DFT results

With DFT-HSE06, we obtain for an Ir-on-In substitution in bixbyite indium oxide (space group Ia-3) (charge +3, spin 3/2, on the In site with 6 O at a mean 2.18 Å, about S6 symmetry, nucleus: In with 6 O at 2.12 to 2.29 Å, 6.11 Å from the atom with the most spin, mean of 6 alike) an indium-115 quadrupole coupling constant eQV_zz/h of 183 MHz, a quadrupole asymmetry parameter of 0.53 and a net spin within the atom's Voronoi cell of 0.000 electrons.

Calculations on a W-on-In substitution in InGaZnO4 (IGZO) (space group P2/m) (Ga and Zn ordered in rows, charge +2, spin 1/2, on the In site with 6 O at a mean 2.19 Å, about Ci symmetry, nucleus: In with 6 O at 2.13 to 2.30 Å, 3.34 Å from the atom with the most spin, mean of 2 alike) with DFT-HSE06 (remark: sensitive to the k-mesh) yield an indium-115 quadrupole coupling constant eQV_zz/h of 156 MHz, a quadrupole asymmetry parameter of 0.71, a net spin within the atom's Voronoi cell of 0.002 electrons and a s-projected spin magnetization within the atom's PAW sphere of 0.001 electrons.